With DFT-PBEsol, we obtain for Sn solute substituting for Pt at the 60° dislocation with Burgers vector 1/2⟨110⟩ in cubic Pt in Fm-3m, #225 (b = 1/2⟨110⟩, line direction ⟨110⟩, slip plane (111), defect spacing of 8.3 Å along the line) a nearest-neighbor distance of Sn in the bulk of 2.77 Å and a Löwdin charge of Sn in the bulk of -0.20 e. With DFT-r2SCAN, we obtain for a single interstitial Sn atom in a-Ta2O5 (in the +2 charge state, mean over the most stable site of each cell) (remark: this method missed its lab check; a learned potential made the glass) a shortest interatomic distance from Sn of 2.13 Å.